Q: What does optB86b-vdW give for a HfS2 monolayer on a polar CuInP2Se6 monolayer (commensurate √3×√3/1×1 stack, 30° relative rotation, matching strain applied to the polar layer, its dipole moment directed towards HfS2, which faces its copper side) (remark: not checked against measurements; rough, as the gap is nearly or fully closed)?
A: The valence-band offset ΔE_v (HfS2 minus polar layer) is -1.083 eV, the vacuum-aligned VBM of HfS2 (vacuum taken below the polar layer) is -6.656 eV, the conduction-band offset (CBO) of HfS2 with respect to the polar layer is -0.911 eV and the conduction band edge E_c of HfS2 with respect to the vacuum level beneath the polar layer is -5.467 eV.

Task: estimate the HSE06 on r2SCAN+rVV10 geometries result for a HfS2 monolayer on a polar CuGaP2Se6 monolayer ((√3×√3)R30° on (1×1), polar layer strained to fit, with HfS2 on its Cu-free face and its dipole pointing away from that face) (remark: not checked against measurements).
Answer: valence-band offset ΔE_v (HfS2 minus polar layer) -0.691 eV, vacuum-aligned VBM of HfS2 (vacuum taken below the polar layer) -6.648 eV, conduction-band offset (CBO) of HfS2 with respect to the polar layer -0.519 eV and conduction band edge E_c of HfS2 with respect to the vacuum level beneath the polar layer -4.553 eV

Task: estimate the r2SCAN+rVV10 result for monolayer SnSe2 on a polar monolayer of CuBiP2Se6 (√3×√3 on 1×1 cells, rotated by 30°, the polar layer strained to fit, the polar layer's dipole away from SnSe2, which lies on its side without the Cu) (remark: not checked against measurements).
Answer: valence-band offset ΔE_v (SnSe2 minus polar layer) -0.243 eV, vacuum-aligned VBM of SnSe2 (vacuum taken below the polar layer) -5.952 eV, conduction-band offset (CBO) of SnSe2 with respect to the polar layer -0.635 eV and conduction band edge E_c of SnSe2 with respect to the vacuum level beneath the polar layer -4.809 eV

Task: estimate the rev-vdW-DF2 result for a SnS2 monolayer on a polar CuGaP2Se6 monolayer ((√3×√3)R30° on (1×1), polar layer strained to fit, with SnS2 on its Cu-free face and its dipole pointing away from that face) (remark: not checked against measurements).
Answer: valence-band offset ΔE_v (SnS2 minus polar layer) -0.882 eV, vacuum-aligned VBM of SnS2 (vacuum taken below the polar layer) -6.461 eV, conduction-band offset (CBO) of SnS2 with respect to the polar layer -0.073 eV and conduction band edge E_c of SnS2 with respect to the vacuum level beneath the polar layer -4.918 eV

Task: estimate the HSE06 on r2SCAN+rVV10 geometries result for monolayer boron phosphide on a polar monolayer of α-In2Se3-type Ga2Se3 (2×2 on √3×√3 cells, rotated by 30°, the polar layer strained to fit, the polar layer's dipole towards boron phosphide, which lies on its fourfold side) (remark: not checked against measurements).
Answer: valence band offset (boron phosphide's edge minus the polar layer's) -0.468 eV, valence band edge of boron phosphide relative to the vacuum below the polar layer -6.894 eV, conduction band offset (boron phosphide's edge minus the polar layer's) -0.965 eV and conduction band edge of boron phosphide relative to the vacuum below the polar layer -5.567 eV

Task: estimate the HSE06 on r2SCAN+rVV10 geometries result for monolayer boron phosphide on a polar monolayer of α-In2Se3-type Ga2S3 (2×2 on √3×√3 cells, rotated by 30°, the polar layer strained to fit, the polar layer's dipole towards boron phosphide, which lies on its fourfold side) (remark: not checked against measurements).
Answer: valence band offset (boron phosphide's edge minus the polar layer's) 0.596 eV, valence band edge of boron phosphide relative to the vacuum below the polar layer -7.060 eV, conduction band offset (boron phosphide's edge minus the polar layer's) -0.544 eV and conduction band edge of boron phosphide relative to the vacuum below the polar layer -5.727 eV

Q: What does rev-vdW-DF2 with spin-orbit coupling give for monolayer GaSe-type AlS on a polar monolayer of α-In2Se3-type Ga2S3 (1×1 on 1×1 cells, the polar layer strained to fit, the polar layer's dipole away from GaSe-type AlS, which lies on its sixfold side) (remark: not checked against measurements)?
A: The valence band offset (GaSe-type AlS's edge minus the polar layer's) is 0.470 eV, the valence band edge of GaSe-type AlS relative to the vacuum below the polar layer is -4.961 eV, the conduction band offset (GaSe-type AlS's edge minus the polar layer's) is 0.847 eV and the conduction band edge of GaSe-type AlS relative to the vacuum below the polar layer is -2.873 eV.

Task: estimate the r2SCAN+rVV10 result for an InS monolayer with the GaSe structure on polar monolayer In2S3 with the α-In2Se3 structure (1×1 over 1×1 cells, lattice matched by straining the polar layer, polar layer's dipole directed away from GaSe-type InS at its sixfold side) (remark: not checked against measurements).
Answer: valence band offset (GaSe-type InS's edge minus the polar layer's) 0.786 eV, valence band edge of GaSe-type InS relative to the vacuum below the polar layer -4.978 eV, conduction band offset (GaSe-type InS's edge minus the polar layer's) 1.263 eV and conduction band edge of GaSe-type InS relative to the vacuum below the polar layer -2.825 eV